Computed values

1. short-circuited TiC(001)/PbZr0.5Ti0.5O3(001)/TiC(001) heterostructure with PbZr0.5Ti0.5O3 in the tetragonal P4mm phase, 16 cation planes thick, ending in (Zr,Ti)O2 below and PbO above, ordered alloy, rock-salt TiC strained to fit the film, abrupt single-domain model: TASK on r²SCAN+rVV10 geometries (remark: not checked against measurements; the electrode is strained by up to 7.7%; carriers spilled into the film in r2SCAN+rVV10, so barriers and fields reflect a pinned band edge, not the interface) polarisation-induced change in mean electron barrier Δφ_n (both interfaces, up state minus down state) -0.43 eV
2. short-circuited metal-insulator-metal stack (metal: Mo(110), insulator: wurtzite Al0.67Sc0.33N(0001)), 8 cation planes thick, ordered alloy with zigzag chains of the rarer cation, bcc Mo strained to fit the film, abrupt single-domain model, with Pt in place of the metal of the electrode's first plane at its top interface: r²SCAN+rVV10 (remark: not checked against measurements; an electrode reconstructed) polarisation-induced change in mean electron barrier Δφ_n (both interfaces, up state minus down state) -0.29 eV, energy asymmetry between the polar states, E(P_up) − E(P_down) -1.47 J m-2, top-contact voltage for zero energy difference between opposite polarizations, to linear order 0.69 V
3. short-circuited Pt(001)/BaTiO3(001)/Pt(001) capacitor with a tetragonal P4mm film, 17 cation planes thick, ending in BaO, fcc Pt strained to fit the film, abrupt single-domain model, with Sr in place of all the outermost cations at its top interface: LDA on r²SCAN+rVV10 geometries (remark: not checked against measurements) polarisation-induced change in mean electron barrier Δφ_n (both interfaces, up state minus down state) -0.37 eV, energy asymmetry between the polar states, E(P_up) − E(P_down) 0.34 J m-2
4. ferroelectric o-phase (Pca21) Hf0.5Zr0.5O2 (111) layer between two grounded Ru (0001) contacts, 6 cation planes thick, ordered alloy, hcp Ru strained to fit the film, abrupt single-domain model, polarization counted from cubic fluorite, with V in place of all the outermost cations and 1/2 O added for each outermost cation at its top interface: r²SCAN+rVV10 (remark: not checked against measurements; sensitive to spin) polarisation-induced change in mean electron barrier Δφ_n (both interfaces, up state minus down state) 0.20 eV